Simulation summary

crystal & symmetry & system & method & remark & result & measured \\
\hline
PtTeSe$_{2}$S$_{2}$ & P1, triclinic & - & r2SCAN+D3(BJ) & - & near-Fermi-level density of states (DOS, window half-width ≈ 0.4 eV) 0.199 states/eV per atom; G$_{Hill}$ 16.06 GPa; Hill Young's modulus E$_{H}$ 41.23 GPa; ν$_{H}$ 0.284 & - \\
Cd$_{2}$Zn$_{3}$Se$_{2}$Te$_{3}$(010) surface & Cm, monoclinic & slab thickness = 8.6 Å & HSE & - & CBM depth below vacuum 3.54 eV & - \\
HfTa$_{4}$N$_{4}$ & I4/m, tetragonal & - & SG4 & - & ΔH$_{f}$ -1.13 eV atom⁻¹ & - \\
Cs$_{2}$NpBr$_{6}$(111) surface & Fm$\bar{3}$m, cubic & slab thickness = 6.3 Å & GGA-PBEsol & - & average nearest-neighbor distance ⟨d$_{NN}$⟩ 2.948 angstrom; geometric slab thickness excluding atomic radii 3.148 angstrom; closest atom–atom distance 2.739 angstrom & - \\
scheelite-type ZrSiO$_{4}$ & - & point defect Cu$_{\mathrm{Zr}}$, 1 out of 8 & r²SCAN & - & lattice parameter a 4.725 angstrom; cell length c 10.59 angstrom; relative change in mean atomic volume 0.009 % & - \\
Ba$_{4}$Na$_{4}$SeS$_{3}$F$_{4}$ & I4mm, tetragonal & - & GGA-PBEsol & - & ΔH$_{f}$ -2.38 eV atom⁻¹ & - \\
MoSi2-type Ti$_{2}$Pd & - & point defect Rh$_{\mathrm{Pd}}$, 1 out of 9 & r2SCAN+SOC & doubtful: it includes the strain energy of another functional's geometry & ΔE$_{sub}$ -0.51 eV & - \\
Ga6PSb5 & P3m1 & neutral Sb vacancy (site 1 of 5), 36-atom cell & GGA-PBEsol & doubtful & net magnetic moment of the simulation cell (spin only) 0.321 Bohr magnetons; highest spin moment of any atom 0.034 Bohr magnetons & - \\
CaMnRuGe$_{2}$(100) surface & I$\bar{4}$m2, tetragonal & slab thickness = 8.0 Å & DFT-LDA & - & magnetic moment per atom 0.58 μ_B/atom & - \\
Y$_{3}$Co$_{2}$Zn(110) surface & P4/mmm, tetragonal & slab thickness = 9.4 Å & r²SCAN & doubtful & work function Φ 3.39 eV & - \\
TlCdSbBr$_{6}$(11$\bar{2}$0) surface & P312, trigonal & slab thickness = 14.3 Å & r2SCAN+rVV10 & - & ionization potential (IP) 6.67 eV & - \\
MgCrPd$_{6}$ & Pmmm, orthorhombic & point defect Cu$_{\mathrm{Cr}}$, 1 out of 4 & r²SCAN & - & lattice parameter a 3.905 angstrom; cell length b 3.906 angstrom; cell length c 7.806 angstrom; mean dopant-site bond length (CN = 12) 2.737 angstrom; relative change in mean atomic volume -0.481 % & - \\
YAuAgAl(110) surface & F$\bar{4}$3m, cubic & slab thickness = 4.8 Å & GGA-PBEsol & - & work function Φ 3.45 eV & - \\
Sb2Te3 & - & Pb substituting for Sb in a sheet, 25% Pb & TASK & - & work function Φ 5.14 eV & - \\
NbW$_{3}$Mo(010) surface & Fmm2, orthorhombic & slab thickness = 4.5 Å & HSE & doubtful: it includes the strain energy of another functional's geometry & specific surface energy 3.27 J/m^2 & - \\
Ru$_{3}$GeSi$_{2}$ & P4/mmm, tetragonal & - & PET-MAD-S 1.6 (machine-learned potential) & - & ΔH$_{f}$ -0.51 eV atom⁻¹ & - \\
BaAl2O4 & Ama2 & - & HSE & - & ΔH$_{f}$ -3.22 eV atom⁻¹ & BaAl2O4 (P63): formation enthalpy -2326 kJ/mol \\
MgCN$_{2}$(10$\bar{1}$0) surface & R$\bar{3}$m, rhombohedral & slab thickness = 4.7 Å & HISS & doubtful: it includes the strain energy of another functional's geometry & specific surface energy 1.51 J/m^2 & - \\
Mn$_{4}$GaC$_{2}$As(11$\bar{2}$0) surface & P$\bar{6}$m2, hexagonal & slab thickness = 5.8 Å & r²SCAN & - & computed bandgap energy 0.00 eV & - \\
Co2AlSi2 & P-3m1 & (10-10) surface, 10.1 Å film & v2-sregTM & - & work function Φ 4.81 eV & - \\
Ni$_{7}$Zn$_{3}$(010) surface & C2/m, monoclinic & slab thickness = 3.6 Å & r²SCAN & - & near-Fermi-level density of states (DOS, window half-width ≈ 0.2 eV) 0.891 states/eV per atom; spin polarization around the Fermi energy -63.47 %; highest spin moment of any atom 0.705 Bohr magnetons & - \\
In$_{3}$Ga$_{2}$PSb$_{4}$ & R3m, rhombohedral & - & HSE & - & near-Fermi-level density of states (DOS, window half-width ≈ 0.4 eV) 0.054 states/eV per atom & - \\
Y$_{2}$Pd$_{6}$P$_{3}$ & P31m, trigonal & neutral point defect P$_{\mathrm{i}}$, periodic cell with 33 atoms & DFT-LDA & - & near-Fermi-level density of states (DOS, window half-width ≈ 0.4 eV) 0.423 states/eV per atom & - \\
V$_{3}$Mo$_{8}$(100) surface & C2/m, monoclinic & slab thickness = 14.1 Å & r²SCAN & - & near-Fermi-level density of states (DOS, window half-width ≈ 0.2 eV) 0.720 states/eV per atom & - \\